Computed values

| Crystal | System | Functional | Remark | Second-order elastic constant C44 [GPa] | Second-order elastic constant C55 [GPa] | Second-order elastic constant C66 [GPa] |
|---|---|---|---|---|---|---|
| ZrO$_2$:Sc (Pca2₁, 6.25% cation-site substitution, 1.56% of O sites vacant for charge balance) | stress-free, one quasi-random Zr30Sc2O63 cell, single domain, axis 1 the long one and 3 along the polarization as counted from fluorite | r2SCAN meta-GGA | not checked against measurements | 79 | 76 | 110 |
| Hf$_{0.5}$Zr$_{0.5}$O$_2$:Ga (Pca2₁, 12.5% cation-site substitution, 3.12% of O sites vacant for charge balance) | stress-free, one quasi-random Hf14Zr14Ga4O62 cell, single domain, axis 1 the long one and 3 along the polarization as counted from fluorite | DFT (PBEsol) | not checked against measurements | 67 | 52 | 80 |
| polar orthorhombic (Pca21) ZrO2 with Ta on 12.5% of the cation sites and N on 6.25% of the anion sites | stress-free, one quasi-random Zr28Ta4O60N4 cell, single domain, axis 1 the long one and 3 along the polarization as counted from fluorite | DFT (PBEsol) | not checked against measurements | 82 | 86 | 121 |
| ZrO$_2$:In (Pca2₁, 6.25% cation-site substitution, 1.56% of O sites vacant for charge balance) | (111) film at +2% biaxial strain, one quasi-random Zr30In2O63 cell, single domain, axis 1 the long one and 3 along the polarization as counted from fluorite | r2SCAN meta-GGA | not checked against measurements | 73 | 45 | 87 |